Computed values

initially bare Mo(100), then modified (added S: 15.2 per nm²), recoil ejection of S from the surface, kick along the outward normal to the S atom, which has 3 S-Mo bonds to the surface and is outermost, 0.79 nm² cell at 0 K by r2SCAN+rVV10 on r2SCAN geometries (remark: the same calculation in r2SCAN missed its lab check on differences between elements' cohesive energies) → neutral S removal energy at frozen geometry 6.17 eV
bare bixbyite Y2O3(111), surface Y atom (bonded to 5 O, and to O of the adsorbate; 0.8 Å below the adsorbate-free surface's top heavy atom; one of 2 alike) beside reacted MeOH (split into CH3O (on Y) and H (on O)), coverage 0.52 per nm² by PBEsol ΔSCF on r2SCAN+rVV10 geometries (remark: its lab check passed, but had no case like this; other products may be lower; less sure for a transition metal in a compound) → Y 3d5/2 BE shift from the substrate signal 0.28 eV
zirconium in P63/mmc, hexagonal, Ir dissolved by PBEsol on r2SCAN geometries (remark: the same calculation in r2SCAN missed its lab check; this route is in doubt) → Q_int (equilibrium, from the most stable site) 1.21 eV
α-alumina in R-3c, rhombohedral, beryllium dopant on an aluminum site (BeAl), charge +2, spin 3/2, about C3 symmetry, nucleus: Be with 3 O at 1.58 Å, part of the defect, 2.84 Å from the atom with the most spin by hybrid DFT (HSE06) → principal ⁹Be hyperfine coupling smallest in magnitude -0.12 MHz, ⁹Be hyperfine eigenvalue with the intermediate magnitude 0.43 MHz, principal hyperfine value of Be-9, largest in magnitude 0.43 MHz
InAl3As4 in P-43m, Cu on Al's site, an ordered alloy, in the growth that favours it most, with chemical potentials relative to the elements of 0 eV for Cu and -1.24 eV for Al by r2SCAN with HSE06 band edges + a polaron self-interaction correction (remark: not checked against measurements) → defect formation energy at the valence band maximum (q = -1) 1.94 eV, defect formation energy E^f for a mid-gap Fermi level 0.87 eV
the aqueous reaction H2O + Si(OH)3(CH2SiF3) → Si(OH)3(CH3) + SiF3(OH), undissociated molecules at 1 mol/L in pure water, no explicit solvent by ωB97M-V/SMD//B3LYP-D4 (remark: checked against only a few measurements) → ΔG of reaction (25 °C) -83.7 kJ/mol, change in electronic energy on reaction -65.0 kJ/mol
ruthenium aluminide in Pm-3m, cubic, atomic chlorine adsorbed on the (110) surface, unreconstructed, with the step along [1-11], on the vicinal (5 4 -1) surface with terraces 10.9 Å wide, one Cl per 10.3 Å of step, with Cl at the step, bonded to 1 Al of the step's edge and 1 Ru of the step's edge by RPBE on rescaled PBEsol geometries (remark: not checked against measurements) → relative energy vs. the lowest-energy terrace site, smaller of 2 distinct values -0.41 eV, energy relative to the most stable terrace site (higher of 2 distinct values) -0.36 eV
clean Rh(111), surface Rh atom (bonded to 9 Rh, and to Si of the adsorbate; level with the adsorbate-free surface's top heavy atom; one of 2 alike) beside the adsorbed product of the step SiH2Cl* → SiH2* + Cl* (earlier: SiH2Cl2 dissociates at its bond to Cl), coverage 1.01 per nm² by r2SCAN on r2SCAN+rVV10 geometries (remark: the product may have lower forms) → net Bader charge of the rhodium atom in the ground state -0.36 e, net Bader charge of the core-ionized rhodium atom, core-hole charge included -0.40 e, highest minus lowest initial-state Rh 3d5/2 core-level shift (CLS) among like atoms 0.10 eV
β-Si3N4 (0001) with surface densities of 6.0 nm⁻² for NH2 and 6.0 nm⁻² for NH, Cl atom (in a molecule with no bond to the surface; bonded to Cl) of intact adsorbed Cl2, coverage 0.67 per nm² by r2SCAN ΔSCF on r2SCAN+rVV10 geometries (remark: not checked against measurements; less sure, as electrons probably drifted into a level that the hole pulls down; a charge-transfer final state, so the main line may lie higher) → Cl 2p3/2 BE shift (reference: Cl attached to Cl in Cl2 vapor) -5.59 eV, final-state contribution ΔE_final to the Cl 2p3/2 BE shift from Cl bonded to a neighboring Cl in gaseous Cl2 -2.63 eV
zinc-blende GaP in F-43m, Os on Ga's site, net spin 2 μB at charge -1 and 3 μB at charge -2 by DFT (r2SCAN) (remark: the spin is unsure; such values missed their lab check) → PL FWHM (0 K, hole capture, initial charge -2) 0.14 eV
amorphous In-Zn oxide (In:Zn = 1:3), O atom (neighbours Zn at 1.93 Å (which has 4 O), Zn at 1.98 Å (4 O), Zn at 2.03 Å (4 O), In at 2.25 Å (5 O)), defect-free, quenched sample 7, 1 eV broadening, energy scale calibrated to ZnO's measured peak by LAK with a full core hole on r2SCAN geometries (remark: not checked against measurements; a learned potential made the glass) → cross section at the 1st of 5 maxima in the O K-edge NEXAFS spectrum 1.04 Mb, O K-edge absorption cross section at the 2nd of 5 peaks 0.88 Mb, photoabsorption cross-section σ at the 3rd of 5 O K-edge peaks 0.57 Mb, O K-edge absorption cross section at the 4th of 5 peaks 0.40 Mb, O K-edge absorption cross section at the 5th of 5 peaks 0.34 Mb
α-aluminum fluoride in R-3c, rhombohedral, carbon dopant on a fluorine site (CF) by DFT (r2SCAN) → shortest C–F separation, defect charge +5 1.31 angstrom, off-centre displacement of the C atom at charge +5 1.32 angstrom
elementary step (CH3)2NNH2* → N(CH3)2* + NH2* over Ru(0001) in the presence of 5.9 preadsorbed CH3 species per nm², 1.02 nm² cell by rev-vdW-DF2 (remark: this method missed its lab check on clean surfaces' barriers) → intrinsic activation energy of the surface step, from the adsorbed reactant 0.47 eV, transition-state destabilization relative to the clean surface, both energies referenced to the gas (positive = less stable) 1.01 eV
reaction AlH2(EtCp)* → AlH(EtCp)* + H* on Al-terminated Ni2Al3(10-11) by harmonic transition-state theory on optB88-vdW//rev-vdW-DF2 (remark: the same calculation in rev-vdW-DF2 missed its lab check on barriers; an adsorbate's ring lies on the surface, and has nearly left its metal) → log10 k_fwd (s⁻¹) at 200 °C 11.0, log10 k_fwd (s⁻¹) at 300 °C 11.8, log10 k_fwd (s⁻¹) at 400 °C 12.4
amorphous InGaZnO4 surface carrying 6.9 × 10¹⁴ OH/cm², band of the Al-O stretch of OH bonded to Al and In (one mode per cell) at the reacting site before the step O-AlCl2* + H2O → O-AlCl(OH)* + HCl (earlier: AlCl3 monomer binds at O-H and loses Cl as HCl), 1.2 nm² cell by DFT-PBEsol (remark: one small patch, and a learned potential made the glass) → average length of the stretching bonds 1.790 angstrom
β-gallium oxide, nitrogen–iron complex (NO–FeGa), charge +1, spin 5/2, on the Ga site with 6 O at a mean 2.00 Å and the O site with 3 Ga at a mean 1.87 Å, about Cs symmetry, nucleus: Ga with 6 O at 1.93 to 2.07 Å, 3.07 Å from the atom with the most spin, mean of 2 alike by PBEsol on HSE06 geometries → ⁶⁹Ga quadrupole coupling constant 9.67 MHz, ∫(ρ↑ − ρ↓) dV over the atom's Voronoi cell 0.005 electrons
first intermediate in the aqueous cleavage of the Ga-O bond of Ga(OH)2(H2O)-OGa(OH)2(H2O) (a cluster model of Ga2O3) by two HF, 3 further explicit waters, etchant at 1 mol/L, its parts already together, a path on which the metal first binds the new group; at this point: with the bond whole and a new group other than water on the metal by B3LYP-D4/C-PCM → entering group–reaction centre–leaving group bond angle 179 deg
gas-phase ligand exchange between Mo(N(CH3)2)4 and SiH2I2 giving Mo(N(CH3)2)3I and SiH2IN(CH3)2 by PW6B95-D3(BJ)//ωB97X-D3(BJ) (remark: not checked against measurements; part of the path wasn't followed, so the barrier may be higher; one step's saddle wasn't found in DFT) → ΔHTS (298 K, singlet, step 2 of 2, vs. separated reactants) -2.4 kJ/mol
gas-phase ligand exchange Co(Me-amd)2 + Al(CH3)3 → Co(Me-amd)(CH3) + Al(Me-amd)(CH3)2, Me-amd: N,N'-dimethylacetamidinate by ωB97M-V//ωB97X-D3(BJ) (remark: not checked against measurements) → ΔH_rxn at 298 K -31.7 kJ/mol, reaction Gibbs free energy (T = 100 °C, p = 1 bar) -36.6 kJ/mol, reaction Gibbs free energy (T = 200 °C, p = 1 bar) -38.3 kJ/mol, reaction Gibbs free energy (T = 300 °C, p = 1 bar) -40.2 kJ/mol, reaction Gibbs free energy (T = 400 °C, p = 1 bar) -42.0 kJ/mol
unsupported (101) nanosheet comprising 6 cationic layers of t-Hf0.5Zr0.5O2 (P42/nmc), indexed on a 3.6 × 3.6 × 5.2 Å cell, Hf and Zr in alternate planes, with 2 H2O taken up on each face, doped with 2 La for Hf and 1 O vacancy per 45 Å² cell, dopants in the second cation layer at the face with the higher vacuum level before doping by r2SCAN+rVV10 (remark: not checked against measurements; sensitive to the arrangement of H) → average change in bond vectors upon doping, cation layer 1 counted from the side whose vacuum level is higher before doping 0.50 angstrom, average change in bond vectors upon doping, cation layer 2 counted from the side whose vacuum level is higher before doping 0.48 angstrom, average change in bond vectors upon doping, cation layer 3 counted from the side whose vacuum level is higher before doping 0.44 angstrom, average change in bond vectors upon doping, cation layer 4 counted from the side whose vacuum level is higher before doping 0.09 angstrom, average change in bond vectors upon doping, cation layer 5 counted from the side whose vacuum level is higher before doping 0.03 angstrom, average change in bond vectors upon doping, cation layer 6 counted from the side whose vacuum level is higher before doping 0.03 angstrom
4H-silicon carbide in P63mc, hexagonal, scandium–magnesium complex (ScSi–MgSi), 4H polytype, charge +1, spin 2, on the hexagonal site of Si and the quasi-cubic site of Si, about Cs symmetry, nucleus: C with 4 Si at 1.87 to 1.90 Å, 2.8 Å from the atom with the most spin, mean of 2 alike by hybrid DFT (HSE06) (remark: the ground state is unsure) → isotropic HFCC for ¹³C 4.40 MHz, dipolar ¹³C hyperfine coupling constant T (A∥ = a_iso + 2T) 1.82 MHz, ∫(ρ↑ − ρ↓) dV over the atom's Voronoi cell 0.068 electrons, integrated s spin density inside the atomic PAW sphere 0.004 electrons, site-projected net spin of p character (PAW sphere) 0.040 electrons
wurtzite aluminum nitride, vacancy–silicon complex (VAl–SiAl), charge +1, spin 3/2, about C1 symmetry, nucleus: Al with 4 N at 1.87 to 1.89 Å, 1.88 Å from the atom with the most spin by DD-PBE0 on HSE06 geometries (remark: the ground state is unsure) → ²⁷Al nuclear quadrupole coupling constant (NQCC) -3.32 MHz, ∫(ρ↑ − ρ↓) dV over the atom's Voronoi cell 0.001 electrons
tantalum hemicarbide in P-3m1, trigonal, iron at an interstitial site (Fe_i) by RPBE on r2SCAN geometries → Fe site moment, m(Fe) 1.30 μB
interstitial O in amorphous In-Ga-Zn oxide (In:Ga:Zn = 1:3:2), at a site where it rests at charge 0 as a peroxide ion, with O bonded to Ga at 1.94 Å, Ga at 2.12 Å, and O bonded to Zn at 2.02 Å, Ga at 2.16 Å, Zn at 2.19 Å, Fermi level at the conduction band minimum, against ½O2 by HISS (remark: a learned potential made the glass; not checked against measurements, and a related check on crystals missed; one site in one model) → formation energy at charge 0 1.01 eV, formation energy at charge -2 -3.22 eV